First-principles data

According to PET-MAD-S 1.6 (machine-learned potential), Sb-site Sn (Sn_Sb) in ordered In0.5Al0.5P0.5Sb0.5 [R3m, No. 160] (site fraction 1/7) has a ΔE_sub of 0.88 eV.
At the PET-OMat-S (machine-learned potential) level, Sr-site Na (Na_Sr) in O6PbSrTi2 [P4mm, No. 99] (site fraction 1/4) shows a ΔE_sub of 3.63 eV.
According to PBEsol, Nb-site Bi (Bi_Nb) in N3NbTa2 [P-62m, No. 189] (site fraction 1/6) has a ΔE_sub of 7.36 eV.
At the PBE level, Se-site P (P_Se) in a sheet of SSeTi (site fraction 1/12) shows a ΔE_sub of 1.58 eV.